Computed values

$\mathrm{Mg_{Zn}}$–$\mathrm{Cu_{Zn}}$ in ZnO (charge 0, spin 1/2, about C1 symmetry, nucleus: Zn with 4 O at 1.96 to 1.99 Å, 3.17 Å from the atom with the most spin) was studied in HSE06 (remark: the isotropic part lacks core polarization), where its ⁶⁷Zn isotropic hyperfine interaction A$_{iso}$ equals -1.96 MHz and its axial component (A∥ − A$_{iso}$)/2 of the ⁶⁷Zn hyperfine tensor equals -0.20 MHz.